First-principles data

Crystal; Symmetry; Case; Functional; Remark; Result
SiSn; #187; -; LDA; -; volume 26 Å³/atom
PtS; #131; +1% [100] uniaxial strain; r2SCAN; without LO-TO splitting; highest zone-center phonon frequency 473 cm-1
NbTi2Ru3; P4/mmm; -; PBEsol; -; bulk modulus 242 GPa
Cd3HgS2Te2; R3m; -; r2SCAN; without LO-TO splitting; highest zone-center phonon frequency 275 cm-1